r2SCAN-D4//PBE0-D3(BJ) gives the gas-phase reaction TaF3(OH)2 → TaF3(OH) + OH (remark: not checked against measurements) a bond dissociation enthalpy at 298 K of 476.1 kJ/mol.